tetragonal RhSbO<sub>4</sub> (I4<sub>1</sub>md) was studied in r2SCAN, where its density equals 7.15 g/cm³, its energy above competing phases equals -43 meV/atom and its cohesive energy equals 4.53 eV/atom.

orthorhombic HgO (Ibca) was studied in r²SCAN+D4, where its density equals 10.49 g/cm³. As measured, HgO (montroydite, Pnma) has a density of 11.1 g/cm³.

Within r²SCAN+rVV10, orthorhombic PbSnSeS (Pmc2<sub>1</sub>) is found to have a density of 6.78 g/cm³, an energy above competing phases of 29 meV/atom and a cohesive energy of 3.65 eV/atom.

hexagonal Nb<sub>3</sub>Co<sub>5</sub>Ga (P6<sub>3</sub>/mcm) was studied in r2SCAN, where its density equals 8.80 g/cm³, its energy above competing phases equals 47 meV/atom, its cohesive energy equals 5.25 eV/atom and its states at Fermi level equals 0.73 per eV per atom.

Within r2SCAN, La13Rh4Bi9Te4 (R3) is found to have a density of 7.72 g/cm³, an energy above competing phases of 3 meV/atom, a cohesive energy of 4.72 eV/atom and a states at Fermi level of 0.05 per eV per atom.

Within vdW-DF-cx, triclinic MgAl<sub>2</sub>H<sub>8</sub> (P1) is found to have a density of 1.30 g/cm³ and an energy above competing phases of 73 meV/atom. Experiment gives MgAl2H8 (P-3m1) a density of 1.1 g/cm³.

VO2 (Pca21) was studied in r²SCAN+U, where its density equals 4.69 g/cm³. Experimentally, VO2 (P21/c) has a density of 4.65 g/cm³.

Within r2SCAN, hexagonal Mn<sub>2</sub>SnSb (P6<sub>3</sub>/mmc) is found to have a density of 6.78 g/cm³, a cohesive energy of 3.13 eV/atom and a states at Fermi level of 0.317 per eV per atom.

tetragonal Sc<sub>2</sub>As (I4/mmm) was studied in PBE, where its density equals 4.56 g/cm³, its energy above competing phases equals 43 meV/atom, its cohesive energy equals 4.69 eV/atom and its states at Fermi level equals 1.30 per eV per atom.

GdPtAl3 (I4mm) was studied in r2SCAN, where its density equals 7.48 g/cm³, its cohesive energy equals 4.97 eV/atom and its states at Fermi level equals 0.42 per eV per atom.

monoclinic NbVF<sub>6</sub> (P2<sub>1</sub>/c) was studied in r²SCAN+rVV10, where its density equals 3.87 g/cm³ and its cohesive energy equals 5.33 eV/atom.

Within r²SCAN+rVV10, rhombohedral Ba<sub>2</sub>CuO<sub>2</sub>Cl (R3m) is found to have a density of 4.54 g/cm³, an energy above competing phases of 34 meV/atom and a cohesive energy of 4.95 eV/atom.